Task: estimate the r2SCAN+SOC result for the (100) surface of WRu4Al3 (I4/mmm) (4.2 Å film).
Answer: calculated Eg 0.00 eV

Q: What does AM05 give for a (001) slab of RbReO₄ (rubidium perrhenate) (#88) (6.5 Å thin film)?
A: The VBM depth below vacuum is 7.24 eV.

Task: estimate the PBEsol+DMFT result for Pd_{Co} in Mn₂CoGa (#216) (1-in-8 replacement).
Answer: maximum long-time d-shell magnetic moment in the paramagnetic phase 3.380 Bohr magnetons and maximum instantaneous local moment of a d shell 3.579 Bohr magnetons

Task: estimate the HSE06 result for Mn_{Co} in CoNi₂Cu₂ (#164) (1-in-7 replacement) (remark: doubtful: the cells may be in different spin or electronic states, so their differences needn't come from the stated change).
Answer: ΔE_sub -2.98 eV

Q: What does PBEsol give for the Ba₂CrO₃F(100) surface (#129) (5.9 Å thin film)?
A: The largest atomic spin magnetic moment is 2.354 Bohr magnetons.

Task: estimate the LDA result for the Ni₂AuIn₄(101̄1) surface (#166) (10.7 Å thin film) (remark: doubtful: it includes the strain energy of another functional's geometry).
Answer: specific surface energy 1.09 J/m^2

Task: estimate the AM05 result for neutral v_{S} (2-fold site) in ThP₂S₆ (#84) (36-atom cell, μi = μi(pure element)) (remark: doubtful: it includes the strain energy of another functional's geometry).
Answer: E_f 1.09 eV

Q: What does r2SCAN give for B_{Be} in BeHgS₂ (#115) (1-in-8 replacement)?
A: The ΔE_sub is 3.39 eV.

Q: What does SCAN+rVV10 give for the YbAuSb(101̄0) surface (#186) (8.1 Å thin film) (remark: 4f levels left out)?
A: The E_vac − E_CBM is 4.42 eV.

Q: What does HSEsol give for the InSbSe₂(112̄0) surface (#166) (10.4 Å thin film)?
A: The calculated Eg is 0.00 eV.

Task: estimate the PBEsol result for InAl₂B (#12).
Answer: cell volume per atom 17.2 Å3/atom

Task: estimate the r2SCAN+D3(BJ) result for the MgYCuP₂(112̄0) surface (#156) (4.0 Å thin film).
Answer: E_vac − E_CBM 2.73 eV